ordered GaAs₀.₈₇₅P₀.₁₂₅ (P3m1), -2.4% biaxial strain in the (0001) plane / DFT-PBEsol / energy difference ΔE with respect to the unstrained lattice 14.37 meV/atom / avg. in-plane stress (+ = tension) -4.474 GPa
CaH2O2, sheet, -3% biaxial strain in its plane / PET-OMat-S (machine-learned potential) / energy difference ΔE with respect to the unstrained lattice 8.218 meV/atom / mean in-plane stress (σ_xx + σ_yy)/2 (negative in compression) -1.991 N/m
ordered Ge₁.₅Si₁.₅N₄ (C2), -1.2% uniaxial strain along [001] / PET-OMat-S+D3(BJ) (machine-learned potential) / energy difference ΔE with respect to the unstrained lattice 1.025 meV/atom / σ_uniaxial (tensile > 0) -2.539 GPa
hafnium disulfide, 2D sheet, +3% biaxial strain in its plane / DFT-PBE / energy difference ΔE with respect to the unstrained lattice 19.03 meV/atom / mean in-plane stress (σ_xx + σ_yy)/2 (negative in compression) 2.549 N/m
trigonal selenium, -1% biaxial strain in the (0001) plane / r²SCAN+D3(BJ) / energy difference ΔE with respect to the unstrained lattice 0.937 meV/atom / avg. in-plane stress (+ = tension) -0.226 GPa
chromium(II) oxide (P4₂/mmc), +1.6% biaxial strain in the (001) plane, other dimensions held / CHGNet 0.3.0 (machine-learned potential) / energy difference ΔE with respect to the unstrained lattice 2.498 meV/atom / avg. in-plane stress (+ = tension) 1.911 GPa
In₅BN₄P₂ (P3m1), +2% biaxial strain in the (0001) plane, other dimensions held / DFT-PBEsol / energy difference ΔE with respect to the unstrained lattice 9.724 meV/atom / avg. in-plane stress (+ = tension) 4.674 GPa
ordered W₀.₂₅Mo₀.₇₅Se₂ (P-6m2), +4.5% shear strain between [0001] and [11-20] / r²SCAN+D3(BJ) / energy difference ΔE with respect to the unstrained lattice 2.037 meV/atom / shearing stress (τ) 0.661 GPa
NbMnCoAl (F-43m), -0.5% biaxial strain in the (001) plane / DFT-PBEsol / energy difference ΔE with respect to the unstrained lattice 0.880 meV/atom / avg. in-plane stress (+ = tension) -2.091 GPa
LiAg₃Cl₄ (P-43m), -2% biaxial strain in the (001) plane / CHGNet 0.3.0 (machine-learned potential) / energy difference ΔE with respect to the unstrained lattice -0.065 meV/atom / avg. in-plane stress (+ = tension) -0.004 GPa
Fe₂Co₇Ni (P3m1), +4.5% biaxial strain in the (0001) plane, other dimensions held / MEAM (force field) / energy difference ΔE with respect to the unstrained lattice 56.07 meV/atom / avg. in-plane stress (+ = tension) 15.87 GPa
Ba₂ZrSnO₆ (P4/mmm), +3% uniaxial strain along [001] / DFT (r2SCAN) / energy difference ΔE with respect to the unstrained lattice 9.417 meV/atom / σ_uniaxial (tensile > 0) 6.814 GPa
FeTaO₂Se₂ (P2/m), +1.5% uniaxial strain along [001], other dimensions held / PET-OMat-S (machine-learned potential) / energy difference ΔE with respect to the unstrained lattice 1.784 meV/atom / σ_uniaxial (tensile > 0) 2.281 GPa
Cu₂CdSnTe₂S₂ (Fmm2), +3% biaxial strain in the (001) plane, other dimensions held / DFT (r2SCAN) / energy difference ΔE with respect to the unstrained lattice 16.50 meV/atom / avg. in-plane stress (+ = tension) 3.222 GPa
Ta2As3P (Cm), +2% uniaxial strain along [001], other dimensions held / PET-OMat-S (machine-learned potential) / energy difference ΔE with respect to the unstrained lattice 5.369 meV/atom / σ_uniaxial (tensile > 0) 4.634 GPa
ordered Zr₀.₅Ti₀.₅Si₀.₇₅Ge₀.₂₅ (Pm), +1.2% biaxial strain in the (100) plane / PET-OMat-S (machine-learned potential) / energy difference ΔE with respect to the unstrained lattice 3.543 meV/atom / avg. in-plane stress (+ = tension) 2.838 GPa
Al₂NP (R3m), +2% uniaxial strain along [1-100] / PET-MAD-S 1.6 (machine-learned potential) / energy difference ΔE with respect to the unstrained lattice 3.054 meV/atom / σ_uniaxial (tensile > 0) 3.236 GPa
wurtzite ZnO (P63mc), +0.5% uniaxial strain along [11-20] / DFT-PBEsol / energy difference ΔE with respect to the unstrained lattice 0.104 meV/atom / σ_uniaxial (tensile > 0) 0.585 GPa
beta-tridymite silica, +1.2% biaxial strain in the (0001) plane / Vashishta (force field) / energy difference ΔE with respect to the unstrained lattice 1.424 meV/atom / avg. in-plane stress (+ = tension) 1.097 GPa
hexagonal barium chloride, -3% uniaxial strain along [0001], other dimensions held / DFT-PBE / energy difference ΔE with respect to the unstrained lattice 4.956 meV/atom / σ_uniaxial (tensile > 0) -1.541 GPa
cinnabar-type mercury telluride, +2.25% biaxial strain in the (0001) plane / DFT-PBE / energy difference ΔE with respect to the unstrained lattice 1.358 meV/atom / avg. in-plane stress (+ = tension) 0.381 GPa
titanium dioxide (P3₁21), -0.5% uniaxial strain along [0001] / DFT-PBE / energy difference ΔE with respect to the unstrained lattice 0.084 meV/atom / σ_uniaxial (tensile > 0) -0.224 GPa
Ni₃Cu₅ (P2/m), -0.75% biaxial strain in the (010) plane / SevenNet-0 (machine-learned potential) / energy difference ΔE with respect to the unstrained lattice 0.793 meV/atom / avg. in-plane stress (+ = tension) -1.478 GPa
CuPt-ordered In₀.₅Ga₀.₅Sb (R3m), -1% uniaxial strain along [0001] / PBE+D3(BJ) / energy difference ΔE with respect to the unstrained lattice 0.789 meV/atom / σ_uniaxial (tensile > 0) -0.775 GPa